First-principles data

NaCuO2 (Cmcm), temperature: 300; r²SCAN+U; lattice thermal conductivity along the most conductive direction at 300 K (BTE, r2SCAN+U): 30.64 W/m·K; directionally averaged isotopically pure lattice thermal conductivity κ_lat at 300 K from the Boltzmann transport equation with r²SCAN+U: 13.15 W/m·K; four-phonon contribution to the total scattering rate of heat-carrying phonons at 300 K (BTE, r2SCAN+U): 12.0 %; mean free path at which the normalized cumulative κ_ph reaches 0.5 at 300 K in r²SCAN+U BTE calculations: 15.8 nm; lattice thermal conductivity along the a axis at 300 K from the Boltzmann transport equation with r2SCAN+U: 30.64 W/m·K; lattice thermal conductivity along the b axis at 300 K (BTE, r2SCAN+U): 4.34 W/m·K
LiCuSi (No. 62); r²SCAN, from the optical spectrum; intraband plasma energy ħω_p: 5.20 eV
Fe4O3F5 (No. 63); r²SCAN+U; cell volume per atom: 11.3 Å3/atom
CsRbCdSnTe4 (No. 43); r²SCAN+rVV10; rigidity modulus: 5 GPa; Young's modulus E: 14 GPa
alpha-cristobalite SiO2 (No. 92); HSE06; calculated energy gap: 7.51 eV; vs observed: SiO2 (quartz, P3121): band gap = 9.0 eV (approximate)
Al2SnTe (No. 122); r2SCAN; calculated density: 4.11 g/cc; decomposition energy (negative if stable): 78 meV atom⁻¹; cohesive energy: 3.34 eV atom⁻¹
GeSi2N4 (No. 11); r2SCAN; ΔH_f: -0.89 eV atom⁻¹
SrPb4Te5 (No. 139); r²SCAN+rVV10; calculated energy gap: 1.29 eV
Fe3AlTe2 (P63/mmc); r2SCAN; cell volume per atom: 20.7 Å3/atom
Ga2HfS4 (No. 156), (01-13) face; r²SCAN+rVV10 (remark: may be polar); surface energy γ: 0.77 J/m^2
Bi2MgTe4 (No. 166); HSE06+D3; calculated energy gap: 0.91 eV
SmNiC2 (No. 38); r2SCAN; ΔH_f: -0.41 eV atom⁻¹
AgCuIn2S4 (R3m); r2SCAN; cell volume per atom: 19.7 Å3/atom
MgGa2As2 (R-3m); r2SCAN; magnetization M: 0.00 μB/atom
MgSe2 (No. 58); r2SCAN; cell volume per atom: 23.2 Å3/atom
ClF (No. 107); HSE06; calculated minimum direct band gap: 4.42 eV
SiC (No. 62), start: r²SCAN, carriers: holes; G0W0@r²SCAN, with spin-orbit coupling where it matters, averaged at 300 K, over all directions; average hole effective mass (G0W0): 0.78 m_0; vs observed: SiC (4H, P63mc): hole mass = 1 m_e (density-of-states)
BaCaMgWN4 (No. 29); r2SCAN; cell volume per atom: 16.0 Å3/atom
Nb3Re4Al2 (I4/mmm); r2SCAN; ΔH_f: -0.37 eV atom⁻¹
InGaHf3N3SeCl (P-3); r²SCAN+rVV10; cell volume per atom: 17.4 Å3/atom
ThSbI (No. 59); optB86b-vdW; magnetization M: 0.00 μB/atom
CaPd (No. 63); PBEsol; ΔH_f: -0.62 eV atom⁻¹
BAsO3 (Cc); QSGW with the vertex; vertex-corrected QSGW band gap: 8.07 eV; lowest direct QP bandgap (QSGW incl. vertex correction): 8.50 eV
Nd2Cu3Zn3Ge3 (No. 189); r2SCAN; calculated density: 7.55 g/cc; decomposition energy (negative if stable): 88 meV atom⁻¹; total density of states (TDOS) at E_F: 0.34 per eV per atom